formula, case, method, remark, quadrupole coupling C_Q of ¹¹⁵In [MHz]
amorphous indium gallium zinc oxide with an atomic ratio of In:Ga:Zn = 3:1:2, "In atom (bonded to 4 O and 1 H; to 5 O without the defect; 1.75 Å from the defect) at interstitial H (charge -1; as H on metal; nearest metals Zn at 1.7 Å, In at 1.8 Å, In at 2.8 Å, In at 2.8 Å and Ga at 3.4 Å)", HSE06 on r2SCAN geometries, "such values missed their lab check, which had only other elements; a learned potential made the glass; usually not the lowest form at this charge", -308
amorphous In-Zn-O with In:Zn = 5:1, "In atom (bonded to 6 O; 3.67 Å from the defect) at interstitial H (charge -1; as a hydroxyl; nearest metals Zn at 2.2 Å, In at 2.3 Å, In at 2.6 Å, In at 2.8 Å and In at 3.4 Å)", LAK on r2SCAN geometries, "such values missed their lab check, which had only other elements; a learned potential made the glass; it may ionize in a larger cell; metals trap two of the electrons, and in HSE06 such forms are almost never as stable as charge +1", 151